{"compound": "the gas-phase oxidative addition Ir(hfac)(CO) + CH3CH2I → Ir(C2H5)(hfac)I(CO)", "system": "hfac: hexafluoroacetylacetonate", "method": "transition-state theory with Eckart tunneling on ωB97M-V//ωB97X-D3(BJ)", "remark": "this method missed its lab check on rates; overstated, as the saddle lies below the reactants; may be far slower at low pressure; backside and radical paths weren't searched", "log10 of the rate constant in cm³ molecule⁻¹ s⁻¹ (100 °C, high-pressure limit)": -9.7, "log10 of the rate constant in cm³ molecule⁻¹ s⁻¹ (200 °C, high-pressure limit)": -9.7, "log10 of the rate constant in cm³ molecule⁻¹ s⁻¹ (300 °C, high-pressure limit)": -10.2, "log10 of the rate constant in cm³ molecule⁻¹ s⁻¹ (400 °C, high-pressure limit)": -10.9}